According to DFT-HSE06, NbSiP (P4/nmm) (strained +3% in shear between [001] and [110]) has a density of states within about 0.2 eV of the Fermi level of 0.154 states/eV per atom, an energy relative to the unstrained cell of 1.626 meV/atom and a shear stress of 1.725 GPa. According to optB88-vdW, HfVB2 (Amm2) has a density of states within about 0.2 eV of the Fermi level of 0.442 states/eV per atom and a mean Fermi velocity of 3.797 10⁵ m/s. According to HSE03, copper selenophosphate (P-43m) has a density of states within about 0.2 eV of the Fermi level of 0.157 states/eV per atom. According to DFT-HSE06, SnSi4C (Imm2) (at p = 12 GPa) has a density of states within about 0.2 eV of the Fermi level of 0.175 states/eV per atom. According to DFT-r2SCAN, AlPd2Y3 (P4/mmm) has a density of states within about 0.2 eV of the Fermi level of 0.553 states/eV per atom, a Drude plasma energy (mean over directions) of 4.689 eV, a Drude plasma energy (in the basal plane) of 4.886 eV, a Drude plasma energy (along c) of 4.269 eV, a resistivity times mean free path, ρλ (mean over directions) of 13.49 10⁻¹⁶ Ω m² and a resistivity times mean free path, ρλ (in the basal plane) of 12.34 10⁻¹⁶ Ω m². According to rMS-RPBEl, PtAg3 (I4/mmm) has a density of states within about 0.2 eV of the Fermi level of 0.300 states/eV per atom and a mean Fermi velocity of 8.948 10⁵ m/s. According to DFT-r2SCAN, Zr2V2CN3 (Pm) has a density of states within about 0.2 eV of the Fermi level of 0.353 states/eV per atom. At the DFT-PBEsol level, InV3 (Pm-3n) shows a density of states within about 0.2 eV of the Fermi level of 1.940 states/eV per atom, a spin polarisation near the Fermi level of -4.75 % and a largest spin moment on one atom of 0.090 μB. According to DFT-PBEsol, Ge7C (Amm2) has a density of states within about 0.2 eV of the Fermi level of 0.137 states/eV per atom, a shear modulus (Hill average) of 47.08 GPa, a Young's modulus (Hill average) of 117.5 GPa, a Poisson's ratio (Hill average) of 0.248, a Vickers hardness (empirical estimate) of 7.109 GPa and a longitudinal speed of sound in a polycrystal of 5.089 km/s. According to DFT (LDA), Zn2ZrMg (Fm-3m) has a density of states within about 0.2 eV of the Fermi level of 0.327 states/eV per atom and a mean Fermi velocity of 5.353 10⁵ m/s. According to BLYP, ordered Sn0.5Ge0.25Si0.25 (Pmm2) (uniaxial strain ε = -1.5% along [010]) has a density of states within about 0.2 eV of the Fermi level of 0.107 states/eV per atom, an energy relative to the unstrained cell of 1.436 meV/atom and a uniaxial stress, positive in tension of -1.072 GPa. At the DFT-HSE06 level, TiZr2Sb (P4/mmm) shows a density of states within about 0.2 eV of the Fermi level of 0.811 states/eV per atom and a mean Fermi velocity of 3.787 10⁵ m/s.